[LDA] BaCaCuAl in R3m, substitutional In on the Al site, substitution level 1/7 (remark: doubtful: it includes the strain energy of another functional's geometry): substitution energy E_sub = -0.12 eV
[GGA-PBEsol] Ag2Cr2O7 in P-1, substitutional Mg on the Ag site (5-fold site), substitution level 1/8: net spin magnetisation per cell = 1 Bohr magnetons, largest single-site spin moment (m_max) = 0.222 Bohr magnetons
[r2SCAN-L] TiHf2C2N in P3m1, neutral Ti vacancy, 24-atom cell, from the pure elements (remark: doubtful: it includes the strain energy of another functional's geometry): defect formation enthalpy ΔH_f = 6.20 eV
[GGA-PBEsol] MgLa2Au3Ga4 in P-4m2, neutral C interstitial, 30-atom cell: electronic DOS in a window of about ±0.4 eV centered on the Fermi energy = 0.443 states/eV per atom
[HSE06] BaPt in P63/mmc: calculated bandgap energy = 0.00 eV
[GGA-PBEsol] LuScCF2 in C2/m: transverse wave speed c_T in a polycrystalline solid = 3.003 km/s, Debye temperature from elastic constants = 421.4 K
[r2SCAN+SOC] HT-TiPtGe(001) surface, 15.0 Å thick film: electronic DOS in a window of about ±0.2 eV centered on the Fermi energy = 0.488 states/eV per atom
[r2SCAN+D3(BJ)] BiSb5SeTe8 in Cm, two-dimensional crystal, 1-layer: directionally averaged hole effective mass (harmonic mean) = 0.488 m0